DFT results

We ran r2SCAN+rVV10 on FeThI (space group P-3m1, #164) and found that its magnetization is 0.15 T and its spin polarization at EF is 5 %. When K3SrPu2O9 (space group Cm, #8) is calculated with r2SCAN+U, the magnetization is 0.048 T. We ran r2SCAN on Ag2MnSbS4 (space group Pmn2_1, #31) and found that its magnetization is 0.24 T and its spin polarization at EF is 89 %. We ran r2SCAN on Mg3OsO6 (space group R-3, #148) and found that its magnetization is 0.22 T and its spin polarization at EF is 100 %. We ran r2SCAN on TaMnRu2 (space group P4/mmm, #123) and found that its magnetization is 0.79 T and its spin polarization at EF is 61 %. When Tl2YNpCl8 (space group P2/m, #10) is calculated with r2SCAN+rVV10, the magnetization is 0.12 T. We ran r2SCAN+rVV10 on SrCuMnTe3 (space group Cmcm) and found that its magnetization is 0.30 T and its spin polarization at EF is 77 %. We ran r2SCAN on Mn14FeCo (space group P4/mmm) and found that its magnetization is 0.52 T and its spin polarization at EF is -19 %.